Computed values

MgZnSe2 [P-4m2], interstitial Mo, an ordered alloy by r2SCAN+rVV10 with HSE06 band edges (remark: a lower state may be missing) => zero phonon line (hole capture at charge +1) 1.54 eV, relaxation energy (hole capture at charge +1) 0.31 eV, mean phonon energy (hole capture at charge +1) 27 meV, lower bound on the Huang Rhys factor (hole capture at charge +1) 11.9, classical barrier to nonradiative capture (hole capture at charge +1) 1.20 eV, emission width at 300 K (hole capture at charge +1) 0.31 eV
bare monoclinic ZrO2(-111), surface O atom (bonded to 2 Zr, and to B of the adsorbate; level with the adsorbate-free surface's top heavy atom) beside intact adsorbed BCl3, coverage 0.75 per nm² by PBEsol ΔSCF on r2SCAN+rVV10 geometries (remark: its lab check passed, but had no case like this) => core-level O 1s binding energy (from the vacuum level of the adsorbate-free surface, calibrated to one measured line) 536.09 eV, core-level O 1s binding-energy shift (relative to the substrate's own line) 0.75 eV